Computed values

We ran DD-r2SCANH on MgMnSe2O8 (I-4m2) and found that its theoretical widest gap near the Fermi level is 4.775 eV, its theoretical gap between filled and empty levels is 4.775 eV and its largest spin moment on one atom is 4.654 μB.